Simulation summary

Formula; Symmetry; System; Theory; Remark; Result
C15 Bi₂Rb; -; K at the Rb position, 25% K; LAK; doubtful: the k-mesh, or the interpolation on it, may be too coarse; density of electronic states g(E) within roughly 0.4 eV on either side of the Fermi level 0.505 states/eV per atom
CaAlSi; I4_1md; point defect Ge(Si), 1 in every 10 substituted; r2SCAN+SOC; doubtful: it includes the strain energy of another functional's geometry; substitution energy E_sub -0.25 eV